First-principles data

Formula  System  Theory  Remark  Result
near-interface Si vacancy in Si4O5N2/Si(001)  in the silicon, 3.4 Å away from interface 1  HISS  one site in one model; one charge is only metastable; the defect moves or rebonds away from this site; a nearby site is lower; a lower state of another sort isn't counted; the same calculation in HSE06 missed its lab check  -2/-3 CTL with respect to the VBM of Si 1.76 eV
O_i near the interfaces of the Hf0.5Zr0.5O2/SiO2/Si(001) stack  0.1 Å into the amorphous Hf0.5Zr0.5O2 from interface 2, the first interface of SiO2 with Hf0.5Zr0.5O2, bonded to 1 Si + 2 Zr at charge 0, bonded to 1 Si + 2 Zr at charge -2  TASK  one site in one model; one charge is only metastable; the defect moves or rebonds away from this site; its depth differs with its charge; the same calculation in HSE06 missed its lab check  0/-2 CTL with respect to the VBM of Si -2.24 eV